Au2Cu3 (R-3m, rhombohedral), (0001) facet, 10.7 Å film by PBEsol+SOC => density of states N(E) averaged over approximately E_F ± 0.2 eV 0.286 states/eV per atom
PdAg4Zn5 (P4/mmm, tetragonal) by mBEEF => density of states N(E) averaged over approximately E_F ± 0.2 eV 0.289 states/eV per atom